{"compound": "ordered ZnS₀.₅Se₀.₅", "space_group": "P-4m2, no. 115", "system": "under biaxial strain of -1% in the (001) plane", "method": "GGA-PBE", "calculated minimum direct band gap [eV]": 1.566}